Formula  Method  Remark  Through-plane migration barrier across the sheet from the landing site [eV]
one Cu adatom on a free-standing one-layer h-BN sheet with a single B vacancy whose 3 rim atoms are O in place of the host atoms  r2SCAN+rVV10  not checked against measurements  2.39